LiScHf2O6 (R3, no. 146), Cd substituting for Li, 1 in 4; rVV10 (remark: doubtful: it includes the strain energy of another functional's geometry); substitution energy E_sub 4.51 eV
ZrCuAl (P-62m, no. 189), (10-10)-oriented surface, 5.7 Å film; DFT (r2SCAN); E_surf 2.21 J/m²
Nb8Mo (I4/mmm, no. 139), (100)-oriented surface, 9.8 Å film; hybrid DFT (HSE06); calculated electronic band gap 0.00 eV
FrAt (Pm-3m), Br substituting for At, 1 in 16; DFT (PBEsol); substitution energy E_sub -0.60 eV
ZrS2 (R-3m, no. 166), isolated sheet, 5 layers; MS2; calculated direct gap Eg,dir 1.989 eV
Hf2CSi (P63/mmc, no. 194), neutral Hf interstitial, 32-atom cell; SOGGA; electronic DOS in a window of about ±0.4 eV centered on the Fermi energy 0.383 states/eV per atom
LiHfPtAl (F-43m, no. 216), neutral vacant Li site, 32-atom cell, from the pure elements; hybrid DFT (HSE06) (remark: doubtful: it includes the strain energy of another functional's geometry); E_form 1.09 eV
H4NI (P4/nmm, no. 129), Te substituting for I, 1 in 8; PBEsol+SOC (remark: doubtful: the moment doesn't fit the electron count, so bands are partly filled on this k-mesh); net μ_spin per cell 0.653 μB; largest local magnetic moment (spin contribution) 0.262 μB; largest single-atom μ_orb (magnitude) 0.060 μB
TaIr (Pmma), V substituting for Ir (site 1 of 2), 1 in 12; OFR2; electronic DOS in a window of about ±0.4 eV centered on the Fermi energy 0.797 states/eV per atom
TiAl3N4 (I4/mmm, no. 139), Pb substituting for Ti, 20% Pb; DFT-LDA; electronic DOS in a window of about ±0.4 eV centered on the Fermi energy 0.278 states/eV per atom
LaZnSi (P63/mmc, no. 194); DFT-LDA; electronic DOS in a window of about ±0.2 eV centered on the Fermi energy 0.732 states/eV per atom
LaIr2Ge2 (P4/nmm, no. 129), (100)-oriented surface, 8.5 Å film; hybrid DFT (HSE06); WF 4.02 eV
In5Bi (R32, no. 155); HISS; electronic DOS in a window of about ±0.4 eV centered on the Fermi energy 0.394 states/eV per atom
Ge3Si2C (I-4m2, no. 119); DFT (PBEsol); E_f 0.38 eV per atom
GdPdBi (F-43m, no. 216), (110)-oriented surface, 11.8 Å film; DFT (PBEsol); E_surf 1.14 J/m²
Ru17PbB18 (R3m, no. 160); DFT (r2SCAN); electronic DOS in a window of about ±0.4 eV centered on the Fermi energy 0.311 states/eV per atom
ordered GaTe0.25S0.75 (P3m1, no. 156), As substituting for Te, 1 in 4; SG4; calculated gap between the highest occupied and lowest unoccupied levels 0.000 eV
In2SSe2 (C2/m, no. 12), isolated sheet, 1 layer; HSE06+D3(BJ); calculated direct gap Eg,dir 2.495 eV; harmonic average of the effective mass of holes over crystal directions 0.351 m_0
WCr (Imma, no. 74), (001)-oriented surface, 4.3 Å film; PET-OMat-S (machine-learned potential); E_surf 2.95 J/m²
W3Si5C8 (Cm), Ga substituting for Si (site 5 of 5), 1 in 10; WC; electronic DOS in a window of about ±0.4 eV centered on the Fermi energy 0.212 states/eV per atom
RbPS3 (Immm, no. 71), neutral vacant S site (3-fold site), 40-atom cell, from the pure elements; hybrid DFT (HSE06); E_form 0.88 eV
MgHf2In3 (Cmmm, no. 65), Al substituting for Mg, 1 in 6; PET-OMat-S (machine-learned potential); substitution energy E_sub 0.04 eV
Sr2SnS3 (C2/c), (001) surface, 7.9 Å film; DFT (r2SCAN); calculated direct gap Eg,dir 2.432 eV
NbPdCu4 (F-43m, no. 216), Mo substituting for Nb, 1 in 4; DFT (PBEsol); substitution energy E_sub 1.42 eV